Compound; Space group; Case; Theory; Result
SnC2O4; C2/c; -; r2SCAN+rVV10; V/N 13.3 Å3/atom
Ruddlesden-Popper Sr2HfO4; I4/mmm; no spin; r2SCAN+rVV10; calculated bandgap energy 4.28 eV
Hf6C; P-31m; -; LDA; "D_calc 13.57 g cm⁻³; decomposition energy (negative if stable) 78 meV per atom; density of states at the Fermi level 0.60 per eV per atom"
AgCu2SbSe4; I-42m; -; r2SCAN; "D_calc 5.78 g cm⁻³; decomposition energy (negative if stable) 15 meV per atom; cohesion energy 3.12 eV per atom"